First-principles data

Within r2SCAN+rVV10, a surface Mo atom (bonded to 10 Mo, and to Cl of the adsorbate; level with the adsorbate-free surface's top heavy atom; one of 4 alike) beside reacted BCl3 (split into BCl (on Mo) and 2 × Cl (on Mo)) on bare Mo(110) (coverage 0.89 per nm²) (remark: other products may be lower) is found to have a shortest bond length Mo-Mo of 2.60 Å, a longest bond length Mo-Mo of 3.16 Å and a bond length Mo-Cl (to the adsorbate) of 2.53 Å.